Fe2GeSbZr2 (space group I-42d), spins alternating (001) planes by r2SCAN → electronic DOS in a window of about ±0.4 eV centered on the Fermi energy 0.470 states/eV per atom, maximum local spin moment 1.922 μ_B, energy relative to the ferromagnetically initialized state 33.62 meV per Fe atom
GaNi2PtSc4 (space group R-3m) by HSE06 → compression modulus 113 GPa
B7NP6 (space group I-4m2) by GFN1-xTB (tight binding) → compression modulus 176 GPa
AsCs2Mg4Na2Sb3 (space group I4mm) by SCAN → calculated smallest valence-to-conduction band gap at the same k-point 1.072 eV
scheelite-type rubidium perrhenate by HSE06 → calculated bandgap energy 5.82 eV
C3H5ClN2S (space group P21/c) by rVV10 (remark: without LO-TO splitting) → ω_max(Γ) 3222 cm⁻¹
Co6InNi (space group P4/mmm) by PBEsol → elastic constant C44 105.8 GPa, Hill-averaged Poisson ratio 0.337, isotropic aggregate VP 5.563 km/s, shear sound speed (polycrystalline) 2.761 km/s, elastic Debye temperature θD 408.8 K
Ti3Co5Al4 (space group Pmm2) by PET-OMat-S (machine-learned potential) (remark: without LO-TO splitting) → ω_max(Γ) 422 cm⁻¹
HfZr2STe5 (space group Cm), -1% biaxial strain in the (001) plane by HSE06+D3(BJ) → calculated bandgap energy 0.00 eV
HfMoN2 (space group P-6m2), at 12 GPa by LAK → electronic DOS in a window of about ±0.2 eV centered on the Fermi energy 0.336 states/eV per atom
Hf2S5SnTe (space group P3m1) by r2SCAN+D3(BJ) → crystallographic density Dx 6.028 g/cc, average nearest-neighbor distance 2.608 angstrom, unit-cell edge length a 3.586 angstrom, cell parameter along the c axis 18.89 angstrom, average distance from the Hf site to its 6 nearest neighbors 2.637 angstrom
C2H6Br5SeTa (space group Cmc21), at 2 GPa by vdW-DF-cx → calculated smallest valence-to-conduction band gap at the same k-point 1.784 eV
C17H10N5O8Se4 (space group P-1) by rVV10 → V/N 12.0 Å³/atom
Pt4W (space group I4/m) by OFR2 → calculated bandgap energy 0.00 eV
2H-zinc(II) sulfide, +2.4% shear strain between [1-100] and [11-20] by PET-OMAD-S+D3(BJ) (machine-learned potential) → E_strain 1.105 meV/atom, tangential stress 0.800 GPa
Au2GaMn (space group Fm-3m) by r2SCAN → electronic DOS in a window of about ±0.2 eV centered on the Fermi energy 0.367 states/eV per atom, avg. Fermi velocity vF 9.217 10⁵ m/s, spin polarization near EF -23.57 %, elastic constant C11 117.5 GPa, elastic constant C12 120.0 GPa, elastic constant C44 35.95 GPa
alpha-magnesium pyrovanadate (space group P21/c), -3% uniaxial strain along [010], other dimensions held by r2SCANh → calculated bandgap energy 4.57 eV
AlCoSn (space group I4mm) by r2SCAN → electronic DOS in a window of about ±0.2 eV centered on the Fermi energy 0.455 states/eV per atom, avg. Fermi velocity vF 4.932 10⁵ m/s
Ru3Si3WZr2 (space group Amm2) by LDA → electronic DOS in a window of about ±0.2 eV centered on the Fermi energy 0.573 states/eV per atom
AgCu3O4 (space group Pmmm) by HSE06 (remark: doubtful: the average over energy may be far from the value at the Fermi level itself, and can even change the other way) → electronic DOS in a window of about ±0.4 eV centered on the Fermi energy 0.359 states/eV per atom
C3H9ISn (space group P21/m), at 4.5 GPa by HSE06+D3(BJ) (remark: doubtful: the cell isn't fully relaxed) → frequency of the lowest Γ-point optical mode (negative values denote imaginary frequencies) -176.8 cm⁻¹
LiAu2F6 (space group P321) by r2SCAN → crystallographic density Dx 6.660 g/cc, average nearest-neighbor distance 1.992 angstrom, unit-cell edge length a 5.477 angstrom, cell parameter along the c axis 4.941 angstrom, average distance from the Au site to its 6 nearest neighbors 2.160 angstrom
SSe3Sn2 (space group Cm), Cm order with 46% unlike pairs by r2SCAN+D3(BJ) → V/N 32.1 Å³/atom
O7Sc2Ti2 (space group Fd-3m), at 4 GPa by r2SCAN → V/N 10.6 Å³/atom